Compound & Case & Theory & Remark & Distance of closest approach at 300 eV [Å] & Distance of closest approach at 1000 eV [Å] & Distance of closest approach at 3000 eV [Å] \\
\hline
Ta–Pb pair (neutral atoms, isolated) & b = 0 trajectory on the lowest electronic state found, as a function of relative translational energy & scalar-relativistic LDA & not checked against measurements & 1.026 & 0.781 & 0.590 \\